| crystal | system | method | remark | result |
|---|---|---|---|---|
| HCOOH* → CHOH* + O* on Mo(321) precovered with 7.2 Cl/nm² | surface cell area 1.11 nm² | r2SCAN+rVV10//rev-vdW-DF2 | the same calculation in rev-vdW-DF2 missed its lab check on clean surfaces' barriers; the layer rearranges into a higher form than its reference, and a lower one may exist | activation barrier from the adsorbed reactant 0.39 eV; reverse activation barrier from the separately adsorbed products 1.39 eV; energy of the transition state less that on the clean surface, both relative to the gas 0.61 eV |
| the reaction Ru(CH2CHCHCH2)(PhEt)* → Ru(CH2CHCHCH)(PhEt)* + H* on Ru(0001) precovered with 7.5 CO per nm² | 1.59 nm² cell, PhEt: ethylbenzene | optB88-vdW//rev-vdW-DF2 | the same calculation in rev-vdW-DF2 missed its lab check on clean surfaces' barriers; an adsorbate's ring lies on the surface, and has nearly left its metal; an adsorbed state may be short-lived | activation barrier from the adsorbed reactant 0.56 eV |
| dissociation of adsorbed SiH3OC(CH3)(CHC(CH3)(O)) into acac* and SiH3* on Ir(100) | acac: acetylacetonate | r2SCAN+rVV10//rev-vdW-DF2 | the same calculation in rev-vdW-DF2 missed its lab check; a lower, chelated state may have been missed; the path may rise further; it probably has a faster way to split; only an estimate, as no saddle converged; a reactant or product has no intact minimum; further bonds break past the saddle | activation barrier from the adsorbed reactant 0.02 eV |
| reaction Rh(CH3C(O)CHC(CH2)O)(acac)2* → Rh(acac)2* + CH3C(O)CHC(CH2)O* on Rh(111) precovered with 23.5 B per nm² | 1.57 nm² cell, acac: acetylacetonate | r2SCAN+rVV10//rev-vdW-DF2 | the same calculation in rev-vdW-DF2 missed its lab check on clean surfaces' barriers; the surface itself rearranges; the layer rearranges into a lower form than its reference; the layer has a lower arrangement that the search missed; the energy of spin polarization is rev-vdW-DF2's; counts from the reactant's rearranged layer; the search may have missed a lower arrangement of the layer; the slab's lower magnetic state isn't used | activation barrier from the adsorbed reactant 0.56 eV |